Computed values

[LDA (VWN)] potassium dichloroiodate(I) in No. 166, constrained to the RbICl2 lattice: calculated band-gap energy = 1.99 eV
[HISS+SOC] MgNa2SiSe4 in I-42m: calculated band-gap energy = 2.91 eV
[HSE06] In2NBi in P4/nmm: calculated band-gap energy = 0.00 eV
[B3PW91] magnesium telluride in No. 12: calculated band-gap energy = 3.13 eV [observed: MgTe (zincblende, F-43m): band gap = 3.4 eV (direct, low temperature)]
[HSE06] GaInCu2Se4 in No. 121: calculated band-gap energy = 0.85 eV
[HSE06] Al3NiNb2 in No. 166: calculated band-gap energy = 0.00 eV
[r²SCAN] rock-salt germanium monotelluride: calculated band-gap energy = 0.18 eV [observed: GeTe (amorphous): optical gap = 0.7 eV (298 K, Tauc extrapolation, optical absorption)]
[PBEsol] LiCu2VSeS3 in Cm: calculated band-gap energy = 0.89 eV